Calculated properties

At the CCSD(T)//PBE0-D3(BJ) level, the gas-phase reaction [BCl2(NEt2)]2 → 2 BCl2(NEt2) (remark: not checked against measurements) shows a dissociation enthalpy at 298 K of 48.4 kJ/mol.